First-principles data

## SiO2(101) (α-cristobalite, 4.9 single silanols/nm²), band of the O-H stretch of hydrogen-bonded OH bonded to Mo (one mode per cell) at the reacting site after the step O-MoOCl3* + H2O → O-MoOCl2(OH)* + HCl (earlier: MoOCl4 binds at O-H and loses Cl as HCl), simulation cell of 1.6 nm²
PBEsol results
remark: the product may have lower forms
mean bond length ⟨r⟩ of the stretching bonds: 1.022 angstrom